When MgCaGe4O10 (Pmc2_1, #26) is calculated with SevenNet-0 (machine-learned potential), the ΔH_mix relative to CaGe2O5 (Pbam) and MgGe2O5 (Pbam) is 6.532 meV per atom. When Ca3MgGe8O20 (Pm) is calculated with hybrid DFT (HSE06) (remark: doubtful: it includes the strain energy of another functional's geometry), the ΔH_mix relative to CaGe2O5 (Pbam) and MgGe2O5 (Pbam) is 4.467 meV per atom.